DFT results

r2SCAN+rVV10 gives the reaction O-H* + TiCl4 → O-TiCl3* + HCl (first ligand exchange) on hydroxylated monoclinic ZrO2(-111), with 2.3 terminal OH, 2.3 bridging OH and 2.3 H2O per nm² (1.33 nm² cell) (remark: other bonds change too) a zero-point correction to the activation barrier (from the adsorbed state) of -0.05 eV, a zero-point correction to the transition-state energy (relative to the separated reactants) of -0.01 eV and a zero-point correction to the reaction energy (from the separated reactants to the separated products) of -0.11 eV.
HSE06 on r2SCAN geometries predicts that an O atom (bonded to 3 In; 2.93 Å from the defect) at an O vacancy holding two H (charge +2; as one H on metal and a hydroxyl; the missing O was bonded to 3 In and 1 Ga; nearest metals In at 2.1 Å, Ga at 2.2 Å, In at 2.2 Å, In at 2.5 Å and In at 3.4 Å) in amorphous ternary oxide containing indium and gallium in a mole ratio of 3 to 1 (remark: such values missed their lab check; a learned potential made the glass) has a quadrupole coupling C_Q of ¹⁷O of 5.65 MHz.
transition-state theory with Eckart tunneling on ωB97M-V//ωB97X-D3(BJ) gives the formation of Nb(N(CH3)2)4(SiH3) and SiH3N(CH3)2 from Nb(N(CH3)2)5 and Si2H6 in the gas phase (remark: not checked against measurements) a log10 of the reaction probability per collision (100 °C, high-pressure limit) of -22.9, a log10 of the reaction probability per collision (200 °C, high-pressure limit) of -19.7, a log10 of the reaction probability per collision (300 °C, high-pressure limit) of -17.6 and a log10 of the reaction probability per collision (400 °C, high-pressure limit) of -16.1.
LAK ΔSCF on r2SCAN geometries gives amorphous In-Ga-Zn oxide (In:Ga:Zn = 1:3:6) (defect-free, quenched sample 5) (remark: such values missed their lab check; a learned potential made the glass) a change in the mean binding-energy difference O 1s less In 3d (relative to crystalline In2O3) of 0.24 eV, a change in the mean binding-energy difference O 1s less Ga 2p (relative to crystalline β-Ga2O3) of -0.27 eV and a change in the mean binding-energy difference O 1s less Zn 2p (relative to crystalline ZnO) of -0.27 eV.
r2SCAN with HSE06 band edges gives a Pt interstitial defect (Pt(i)) in ordered Mg0.125Zn0.875Se [F-43m] (an ordered alloy) (remark: a lower state may be missing; spin-orbit coupling matters here, and is left out; less sure for a partly filled d or f shell; the host's gap may be too narrow) a transition level above valence band (+1/0) of 0.71 eV and a transition level below conduction band (+1/0) of 1.78 eV.
harmonic transition-state theory on rev-vdW-DF2 gives the reaction MoCp(NO)* → Mo(Cp)* + NO* on Mo(111) (remark: this method missed its lab check on barriers; only an estimate, as no saddle converged) a log10 of the forward rate constant in s⁻¹ (200 °C) of 10.3, a log10 of the forward rate constant in s⁻¹ (300 °C) of 10.6 and a log10 of the forward rate constant in s⁻¹ (400 °C) of 10.8.
r2SCAN+rVV10 predicts that an Ar interstitial defect (Ar(i)) in alpha-GeSe (remark: this charge state isn't settled) has a distance from the Ar atom to its nearest neighbour, Ge (charge +1) of 2.78 Å.
RPBE//rev-vdW-DF2 predicts that the reaction AlH3(N(CH3)3)* → AlH3* + N(CH3)3* on Al-terminated RuAl(100) precovered with 1.9 chd per nm² (1.61 nm² cell, chd: 1,3-cyclohexadiene) (remark: only an estimate, as no saddle converged; the clean surface's cell may differ in width) has an energy of the transition state less that on the clean surface, both relative to the gas of -0.04 eV.
harmonic transition-state theory on rev-vdW-DF2 predicts that TaCl5* → TaCl4* + Cl* on Si-terminated TaSi2(10-12) with 7.9 Cl nm⁻² preadsorbed (1.53 nm² cell) (remark: this method missed its lab check on clean surfaces' barriers; the surface itself rearranges; the layer rearranges into a lower form than its reference; the layer has a lower arrangement that the search missed; the saddle has no imaginary mode on a rigid slab; counts from the reactant's rearranged layer; the top may be too high, as its layer is in a higher form than the reactant's; may include a further rebuilding of the surface; may be too fast, as any rise to the separated fragments isn't counted) has a log10 of the forward rate constant in s⁻¹ (200 °C) of -7.4, a log10 of the forward rate constant in s⁻¹ (300 °C) of -4.1 and a log10 of the forward rate constant in s⁻¹ (400 °C) of -1.7.
LAK on r2SCAN geometries gives an O atom (bonded to 2 Ga and 1 Zn; to 2 Ga and 2 Zn without the defect; 1.22 Å from the defect) at an O vacancy with one H 2.1 Å away (charge +1; as H on metal; the missing O was bonded to 3 Ga; the metals nearest to the vacant site are Ga at 1.9 Å, Ga at 2.2 Å, Ga at 2.4 Å, Zn at 2.6 Å and Zn at 2.7 Å) in amorphous Ga-Zn oxide (Ga:Zn = 1:2) (remark: such values missed their lab check; a learned potential made the glass) a quadrupole coupling C_Q of ¹⁷O of 4.44 MHz.
harmonic transition-state theory on r2SCAN+rVV10//rev-vdW-DF2 predicts that the reaction Ni(iPr-dad)2* → Ni(iPr-dad)* + iPr-dad* on Al-terminated Ni2Al3(10-11) (iPr-dad: 1,4-diisopropyl-1,4-diazabutadiene) (remark: the same calculation in rev-vdW-DF2 missed its lab check on barriers; may include the slab's own magnetism; the path may rise further; only an estimate, as no saddle converged) has a log10 of the forward rate constant in s⁻¹ (200 °C) of 2.4, a log10 of the forward rate constant in s⁻¹ (300 °C) of 4.1, a log10 of the forward rate constant in s⁻¹ (400 °C) of 5.3 and a log10 of the reaction probability per collision from the gas (300 °C) of 0.0.
HSE06 on r2SCAN geometries predicts that an O atom (neighbours Ga at 1.92 Å (which has 4 O), Ga at 1.96 Å (4 O), Ga at 1.97 Å (4 O), In at 2.45 Å (6 O); 2.22 Å from the defect) at an O vacancy (charge +2; the missing O was bonded to 1 In and 2 Ga; nearest metals Ga at 1.9 Å, Ga at 2.1 Å, In at 2.1 Å, In at 3.3 Å and Ga at 3.5 Å) in amorphous multicomponent oxide with In, Ga and Zn cations in a mole ratio of 3:2:1 (remark: such values missed their lab check; a learned potential made the glass; includes a lasting rearrangement of the glass) has a quadrupole coupling C_Q of ¹⁷O of 3.03 MHz and a field-gradient asymmetry η of 0.15.
r2SCAN+rVV10 predicts that a supported Rh6 cluster on the bare (10-10) facet of ZnO in the wurtzite (B4) structure (lowest form found, unreacted with the surface) (remark: this method missed its lab check; the intact adatom is only metastable; rests on an intact structure that is metastable against reacting with the surface) has a binding energy per atom against isolated adatoms (positive if bound) of 1.53 eV and an energy to detach one atom as an isolated adatom of 1.96 eV.
ωB97M-V/C-PCM//B3LYP-D4 predicts that the aqueous cleavage of the Ge-O bond of GeH(GeH3)2-OH (a cluster model of germanium) by OH⁻ (3 further explicit waters, etchant at 1 mol/L, associative path) (remark: this method missed its lab check) has a Gibbs energy of the reactant complex relative to the separated reactants (25 °C) of 11.4 kJ/mol, a Gibbs energy of the first transition state relative to the separated reactants (Ge-O forms and H transfer, 25 °C) of 34.0 kJ/mol, a Gibbs energy of the intermediate relative to the separated reactants (adduct, 25 °C) of 23.3 kJ/mol, a Gibbs energy of the second transition state relative to the separated reactants (Ge-O breaks and H transfer, 25 °C) of 32.9 kJ/mol and a Gibbs energy of the product complex relative to the separated reactants (25 °C) of 12.8 kJ/mol.
r2SCAN ΔSCF on r2SCAN+rVV10 geometries gives an F atom (bonded to Cl, and to Hf of the surface; F-Cl 1.93 Å, F-surface Hf 2.20 Å) of intact adsorbed ClF3 on HfO2(-111) (monoclinic, clean surface) (coverage 0.76 per nm²) (remark: its lab check passed, but had no case like this; at best metastable, as a reacted form is lower; less sure, as electrons probably drifted into a level that the hole pulls down) a core-level F 1s binding energy (from the vacuum level of the adsorbate-free surface, calibrated to one measured line) of 689.95 eV.
RPBE//r2SCAN+rVV10 gives the etch reaction CdF2(s) + 2 HCOOH(g) → Cd(HCOO)2(g) + 2 HF(g) of bulk CdF2 [Fm-3m] (remark: only r2SCAN+rVV10 has a lab check's verdict) an overall reaction energy per atom removed of 1.01 eV.
DD-PBE0 on HSE06 geometries predicts that an Al dopant on a Hf site next to an Al dopant on a Zr site (AlHf–AlZr) in ordered Hf0.5Zr0.5O2 [Pc] (polar orthorhombic phase, Hf and Zr in alternate (001) planes, charge -1, spin 1/2, about C1 symmetry, nucleus: Al with 6 O at 1.90 to 2.16 Å, part of the defect, 4.28 Å from the atom with the most spin) (remark: this charge is never the stable one; the isotropic part lacks core polarization) has an isotropic ²⁷Al hyperfine coupling a of -0.12 MHz and an axial ²⁷Al hyperfine coupling b (A∥ = a + 2b) of 0.22 MHz.
r2SCAN-D4//ωB97X-D3(BJ) predicts that the post-reactive complex for MoO2(CH3)Br + Al(CH3)3 → MoO2(CH3)2 + Al(CH3)2Br (ligand exchange, gas phase) (singlet) (remark: not checked against measurements) has an enthalpy at 298 K relative to the separated reactants of -148.7 kJ/mol.
rev-vdW-DF2//r2SCAN+rVV10 predicts that the reaction O-H* + Ti(NMe2)4 → O-Ti(NMe2)3* + HNMe2 (first ligand exchange) on hydroxylated β-Ga2O3(010) with a terminal-OH coverage of 5.8 per nm² and a bridging-OH coverage of 5.8 per nm² (1.37 nm² cell) (remark: not checked against measurements) has an adsorption energy before reaction (negative if bound) of -0.93 eV, a reaction energy (from the separated reactants to the separated products) of -1.18 eV, a reaction energy (from the separated reactants to the separated products, at the best site found) of -1.15 eV, a reaction energy (from the separated reactants to the adsorbed products, before desorption) of -1.57 eV and a desorption energy of the gaseous product of 0.39 eV.
r2SCAN+rVV10 predicts that La/V co-substituted Pca2₁ ZrO2 (La on 9.38% of cation sites, V on 9.38% of cation sites) (stress-free, one quasi-random Zr26La3V3O64 cell) (remark: the polar phase is strongly distorted) has a mean static permittivity (at fixed strain) of 33.5, a static permittivity along the long axis a (at fixed strain) of 24.3, a static permittivity along b (at fixed strain) of 34.1 and a static permittivity along the polar axis c (at fixed strain) of 42.1.
r2SCAN with a full core hole predicts that an O atom (of a hydroxyl; neighbours Zn at 2.11 Å (which has 4 O), In at 2.35 Å (6 O), In at 2.44 Å (6 O); H at 0.972 Å; 0.97 Å from the defect) at interstitial H (charge +1; as a hydroxyl; nearest metals Zn at 2.4 Å, In at 2.8 Å, In at 2.8 Å, In at 2.9 Å and In at 3.2 Å) in amorphous ternary oxide containing indium and zinc in a mole ratio of 2 to 1 (1 eV broadening, energy scale calibrated to ZnO's measured peak) (remark: not checked against measurements; a learned potential made the glass) has a peak cross-section of the O K-edge absorption (1st of 3 peaks) of 1.62 Mb, a peak cross-section of the O K-edge absorption (2nd of 3 peaks) of 0.75 Mb and a peak cross-section of the O K-edge absorption (3rd of 3 peaks) of 0.68 Mb.
ωB97M-V/SMD//B3LYP-D4 predicts that the reaction Si(NH2)3-SiH3 + OH⁻ in water that cleaves the Si-Si bond (cluster model of Si-rich nitride) (3 further explicit waters, etchant at 1 mol/L, associative path) (remark: this method missed its lab check) has a gas-phase electronic part of the Gibbs energy barrier at 25 °C of -76.5 kJ/mol, a continuum solvation part of the Gibbs energy barrier at 25 °C of 55.2 kJ/mol, a zero-point part of the Gibbs energy barrier at 25 °C of 18.6 kJ/mol, a thermal enthalpy part of the Gibbs energy barrier at 25 °C of -6.1 kJ/mol and an entropic (-TΔS) part of the Gibbs energy barrier at 25 °C of 66.7 kJ/mol.
transition-state theory on RPBE with PBEsol's prefactor gives B/Rh(111) (single adatom) (remark: the same calculation in r2SCAN+rVV10 missed its lab check on barriers) a rate per path of hopping in the easiest direction (25 °C) of 86000 s⁻¹, a rate per path of hopping in the easiest direction (100 °C) of 3.6e+06 s⁻¹, a rate per path of hopping in the easiest direction (250 °C) of 2.5e+08 s⁻¹ and a rate per path of hopping in the easiest direction (400 °C) of 2.7e+09 s⁻¹.
r2SCAN on PBEsol geometries gives randomly placed Al vacancies in CoAl [Pm-3m] (2.8 per 100 lattice sites, or 6% of the Al sites, begun with parallel moments) (remark: this functional tends to overestimate metals' moments) a mean size of an atom's magnetic moment of 0.01 μB and a largest size of an atom's magnetic moment of 1.39 μB.
DD-PBE0 on HSE06 geometries gives a vanadium dopant on a Si site in sinoite (Si2N2O) (charge -2, spin 3/2, about C1 symmetry, nucleus: Si with 1 O at 1.65 Å and 3 N at 1.65 to 1.76 Å, 2.99 Å from the atom with the most spin) a net spin on the atom (in its Voronoi cell) of 0.018 electrons.
DFT (PBEsol) predicts that magnesium at the Σ19 (331)[1-10] symmetric tilt grain boundary in face-centered cubic aluminum (one solute atom per 0.87 nm²) (remark: only its sign in r2SCAN was checked against measurements) has a Rice-Wang change in the work of separation per solute atom (negative if embrittling) (solute at its most stable site on either fracture surface) of -0.27 eV.
DFT (LDA) predicts that perovskite BaZrO3 with 1 Zr replaced by Ce in a supercell of 8 formula units (stress-free, space group R-3, pseudocubic axes a ≤ b ≤ c) (remark: the same calculation in r2SCAN+rVV10 missed its lab check) has a soft-mode frequency along a of 98 cm-1, a soft-mode frequency along b of 98 cm-1, a soft-mode frequency along c of 98 cm-1, a soft-mode share of the ionic permittivity along a of 0.11, a soft-mode share of the ionic permittivity along b of 0.11 and a soft-mode share of the ionic permittivity along c of 0.11.
DD-PBE0 on HSE06 geometries gives an Au dopant on a Ga site (AuGa) in zinc-blende GaAs (charge +1, spin 3/2, about C3v symmetry, nucleus: As with 3 Ga at 2.46 to 2.47 Å and 1 Au at 2.53 Å, 2.53 Å from the atom with the most spin) (remark: the ground state is unsure; rough, as it's sensitive to the k-mesh) a quadrupole coupling eQVzz/h of ⁷⁵As of 76.2 MHz.
transition-state theory on r2SCAN+rVV10 with PBEsol's prefactor gives a single Ir adatom at an A step (with a square microfacet) of Pd(111) (remark: this method missed its lab check on barriers; the adatom is metastable, as it's lower once it enters or rearranges the surface; functionals disagree on its spin; the slab's magnetism may be an artefact) a rate per path of hopping on the terrace (25 °C) of 8.6e+10 s⁻¹.
PBEsol on r2SCAN geometries gives a substitutional K dopant (KOs) in Os [P63/mmc] (remark: not checked against measurements) a solution energy (against bulk K) of 7.85 eV.
DFT (r2SCAN) predicts that an O atom (bonded to 3 In and 1 Zn; 2.00 Å from the defect) at an O vacancy (charge +2; the missing O was bonded to 1 In and 3 Zn; nearest metals In at 1.9 Å, Zn at 2.2 Å, Zn at 2.6 Å, Zn at 3.0 Å and Zn at 3.3 Å) in amorphous ternary oxide containing indium and zinc in a mole ratio of 1 to 1 (remark: not checked against measurements; a learned potential made the glass; includes a lasting rearrangement of the glass; without the cell's charged background, about 0.2 eV higher per unit of positive charge; with the core hole its sign may differ) has an initial-state O 1s binding-energy shift (relative to its element's mean in the defect-free film) of 0.75 eV and an initial-state O 1s binding-energy shift (relative to the same atom without the defect) of 0.30 eV.
ωB97M-V//ωB97X-D3(BJ) predicts that an intermediate minimum on the potential energy surface for the gas-phase ligand exchange B(CH2CH3)(CH3)2 + Zn(C2H5)2 → B(CH2CH3)2(CH3) + Zn(C2H5)(CH3) (singlet, with both the old and the new bonds) (remark: not checked against measurements) has an enthalpy at 298 K relative to the separated reactants of -0.1 kJ/mol.